DFT results

Mo3Nb2Cr3N8 [Pm] / MACE-MPA-0 (machine-learned potential) (remark: not the ground state; doubtful: it relaxed to a cell whose proportions differ from the given one's by over 8%) / wavenumber of the lowest-lying optical phonon at the Brillouin zone centre (negative if imaginary): 63.67 1/cm
La3InSi [Pm-3m] / GGA-PBEsol / wavenumber of the lowest-lying optical phonon at the Brillouin zone centre (negative if imaginary): 29.96 1/cm
GaRu2Al [Fm-3m], on the lattice of GaNi2Al / GGA-PBEsol / wavenumber of the lowest-lying optical phonon at the Brillouin zone centre (negative if imaginary): 233.2 1/cm
BaAl2SnO6 [R32] / SevenNet-0+D3(BJ) (machine-learned potential) / wavenumber of the lowest-lying optical phonon at the Brillouin zone centre (negative if imaginary): -217.9 1/cm
Zr2FePd3 [R-3m] / EAM (force field) / wavenumber of the lowest-lying optical phonon at the Brillouin zone centre (negative if imaginary): 48.82 1/cm
BaAlSiH [P3m1] / SCAN / wavenumber of the lowest-lying optical phonon at the Brillouin zone centre (negative if imaginary): 141.6 1/cm
Sc4GaN5 [I4/mmm] / PET-OMAD-S (machine-learned potential) / wavenumber of the lowest-lying optical phonon at the Brillouin zone centre (negative if imaginary): 53.23 1/cm
LaAl2 [Fd-3m], on the lattice of ScAl2 / GGA-PBEsol / wavenumber of the lowest-lying optical phonon at the Brillouin zone centre (negative if imaginary): 127.9 1/cm
SnGe [P6_3mc], -1.2% uniaxial strain along [0001] / GGA-PBEsol / wavenumber of the lowest-lying optical phonon at the Brillouin zone centre (negative if imaginary): 33.57 1/cm
Al2AsSb [P-4m2] / GGA-PBEsol / wavenumber of the lowest-lying optical phonon at the Brillouin zone centre (negative if imaginary): 73.59 1/cm
Mg2TiSiO6 [R3] / SevenNet-l3i5+D3(BJ) (machine-learned potential) / wavenumber of the lowest-lying optical phonon at the Brillouin zone centre (negative if imaginary): 230.7 1/cm
VRuSi [P31m] / GGA-PBEsol / wavenumber of the lowest-lying optical phonon at the Brillouin zone centre (negative if imaginary): 98.16 1/cm
PdTe2 [P-3m1], at 1.5 GPa / MACE-MPA-0 (machine-learned potential) / wavenumber of the lowest-lying optical phonon at the Brillouin zone centre (negative if imaginary): 67.51 1/cm
Bi2Te3, nanosheet / GGA-PBE / wavenumber of the lowest-lying optical phonon at the Brillouin zone centre (negative if imaginary): 35.49 1/cm
Ga5B2N7 [R3m] / PET-OMat-S (machine-learned potential) / wavenumber of the lowest-lying optical phonon at the Brillouin zone centre (negative if imaginary): 68.17 1/cm
SnSi3 [P3m1], on the lattice of GeSi3 / GFN1-xTB (tight binding) / wavenumber of the lowest-lying optical phonon at the Brillouin zone centre (negative if imaginary): 17.43 1/cm
NbAs [I4_1md] / GGA-PBE / wavenumber of the lowest-lying optical phonon at the Brillouin zone centre (negative if imaginary): 144.1 1/cm
SnGe7 [Pmm2] / GFN1-xTB (tight binding) / wavenumber of the lowest-lying optical phonon at the Brillouin zone centre (negative if imaginary): 45.96 1/cm
Ag3NbS4 [P-43m] / r²SCAN / wavenumber of the lowest-lying optical phonon at the Brillouin zone centre (negative if imaginary): 42.54 1/cm
Al2PAs [P-4m2] / GGA-PBEsol / wavenumber of the lowest-lying optical phonon at the Brillouin zone centre (negative if imaginary): 83.61 1/cm
NiAs2 [C2/c] / GGA-PBE / wavenumber of the lowest-lying optical phonon at the Brillouin zone centre (negative if imaginary): 85.25 1/cm
AuInSnO4 [Pmc21] / SevenNet-l3i5 (machine-learned potential) / wavenumber of the lowest-lying optical phonon at the Brillouin zone centre (negative if imaginary): -107.1 1/cm
SiGe [P3m1], +3.6% uniaxial strain along [11-20] / GFN1-xTB (tight binding) / wavenumber of the lowest-lying optical phonon at the Brillouin zone centre (negative if imaginary): 47.90 1/cm
xenotime YPO4 [I4_1/amd] / GGA-PBEsol / wavenumber of the lowest-lying optical phonon at the Brillouin zone centre (negative if imaginary): 112.2 1/cm / average ε_∞: 3.349 / isotropically averaged refractive index n(λ → ∞): 1.830 / signed birefringence (n_ε − n_ω): 0.111 [expt.: refractive index = 1.72, size of the birefringence = 0.095 (xenotime, at 589 nm)]
ZrSiGe2 [P-4m2] / r²SCAN / wavenumber of the lowest-lying optical phonon at the Brillouin zone centre (negative if imaginary): 34.33 1/cm
Cu3Pt [Pm-3m] / GGA-PBE / wavenumber of the lowest-lying optical phonon at the Brillouin zone centre (negative if imaginary): 134.9 1/cm
SnSi6C3 [Cm] / PET-OMAD-S (machine-learned potential) / wavenumber of the lowest-lying optical phonon at the Brillouin zone centre (negative if imaginary): 90.14 1/cm
TaNb2WSi4 [R3m] / PET-OMAD-S (machine-learned potential) (remark: doubtful: it relaxed to a cell whose proportions differ from the given one's by over 8%) / wavenumber of the lowest-lying optical phonon at the Brillouin zone centre (negative if imaginary): 96.55 1/cm
TiWNi2Si4 [P2/m] / PET-OMat-S (machine-learned potential) / wavenumber of the lowest-lying optical phonon at the Brillouin zone centre (negative if imaginary): 85.28 1/cm
hexagonal NiSb, +2% uniaxial strain along [0001] / r²SCAN / wavenumber of the lowest-lying optical phonon at the Brillouin zone centre (negative if imaginary): 132.6 1/cm
ZrSiS [P4/nmm], -0.5% biaxial strain in the (001) plane / MACE-MPA-0 (machine-learned potential) / wavenumber of the lowest-lying optical phonon at the Brillouin zone centre (negative if imaginary): 142.6 1/cm
InS, sheet / GGA-PBE / wavenumber of the lowest-lying optical phonon at the Brillouin zone centre (negative if imaginary): 43.84 1/cm